Task: estimate the DFT (r2SCAN) result for Zr migration by the interstitial mechanism in Ta5N6 in P63/mcm.
Answer: Bader charge on Zr in the most stable configuration 2.25 e, magnetic moment of the zirconium atom in the minimum-energy configuration 0 μB, defect-induced volume change upon relaxation, lowest-energy state 11.5 Å3 and shortest Zr-N distance in the lowest-energy state 2.12 Å

Task: estimate the DFT (r2SCAN) result for F on O's site next to Y on Hf's site in HfZrO4 in Pc (polar orthorhombic phase, Hf and Zr in alternate (001) planes, charge -2, on the O site with 2 Zr at 2.04 to 2.16 Å and 1 Hf at 2.13 Å, atom: Zr with 6 O at 2.09 to 2.53 Å and 1 F at 2.18 Å, 2.2 Å from the defect).
Answer: ground-state Bader charge of Zr 2.20 e and change in Zr Bader charge relative to the perfect crystal -0.47 e

Q: What does r2SCAN on r2SCAN+rVV10 geometries give for a Zr atom (bonded to 4 Cl, and to 3 O of the surface) of intact adsorbed ZrCl4 on hydroxylated (111) surface of MgO with a bridging OH coverage of 13.1 nm⁻² (surface coverage 1.09 nm⁻²)?
A: The ground-state Bader charge of Zr is 2.50 e, the Bader charge on core-ionised Zr, counting the hole's positive charge is 2.42 e and the extra electrons in the adsorbate's Bader volumes with the core hole relative to the ground state (overestimate of charge transfer) is 0.37.

Q: What does DFT (r2SCAN) give for a fluorine dopant on an oxygen site paired with a zirconium dopant on an yttrium site in cubic Y<sub>2</sub>O<sub>3</sub> (charge 0, on the Y site with 6 O at 2.25 to 2.33 Å, atom: Zr with 5 O at 2.07 to 2.41 Å, part of the defect)?
A: The ground-state Bader charge of Zr is 1.72 e.

Task: estimate the r2SCAN on r2SCAN+rVV10 geometries result for a Zr atom (bonded to 4 Cl, and to N of the surface) of intact adsorbed ZrCl4 on a-Si<sub>3</sub>N<sub>4</sub> whose surface holds 4.3 F and 4.3 NH per nm² (surface coverage 0.86 nm⁻²) (remark: one small patch, and a learned potential made the glass; the surface is metastable, as it has a lower form).
Answer: ground-state Bader charge of Zr 2.38 e, Bader charge on core-ionised Zr, counting the hole's positive charge 2.30 e and extra electrons in the adsorbate's Bader volumes with the core hole relative to the ground state (overestimate of charge transfer) 0.18

Q: What does DFT (r2SCAN) give for a nitrogen dopant on an oxygen site paired with a vacant oxygen site in zircon-type ZrSiO<sub>4</sub> (charge +3, atom: Zr with 6 O at 2.04 to 2.32 Å and 1 N at 2.38 Å, 2.4 Å from the defect)?
A: The ground-state Bader charge of Zr is 2.73 e and the change in Zr Bader charge relative to the perfect crystal is -0.02 e.

Q: What does r2SCAN on r2SCAN+rVV10 geometries give for a surface Zr atom (bonded to 6 O and H, and to C of the adsorbate; 1.5 Å below the adsorbate-free surface's top heavy atom) beside intact adsorbed Zr(NEtMe)4 on clean monoclinic ZrO<sub>2</sub>(-111) slab (surface coverage 0.75 nm⁻²) (remark: less sure, as electrons probably drifted into a level that the hole pulls down)?
A: The Bader charge on core-ionised Zr, counting the hole's positive charge is 2.63 e.

Task: estimate the DFT (r2SCAN) result for a zirconium dopant on a scandium site paired with a zirconium dopant on a scandium site in cubic Sc<sub>2</sub>O<sub>3</sub> (charge -2, on the Sc site with 6 O at 2.08 to 2.16 Å, atom: Zr with 6 O at 2.04 to 2.46 Å, part of the defect).
Answer: ground-state Bader charge of Zr 1.91 e